Simulation summary

compound	functional	shortest distance across [Å]	interface dipole [eV]
face-centered cubic Pt (111)/trigonal SiO₂ (01-11) stack	r2SCAN+rVV10	2.16	0.105
fcc Cu (111)/trigonal Nd₂O₂S (0001) stack	r2SCAN+rVV10	2.14	1.50